Computed values

With MACE-MPA-0 (machine-learned potential), we obtain for the (100) surface of TiGeO4 in I-4m2 (5.6 Å film) a γ_surf of 0.71 J/m^2.